Crystal & Space group & Case & Theory & Transition level above valence band (+1/0) [eV] & Transition level below conduction band (+1/0) [eV] \\
\hline
Ca3SiO & Imma, orthorhombic & F-on-O substitution (F(O)) & r2SCAN with HSE06 band edges & 0.59 & 0.00 \\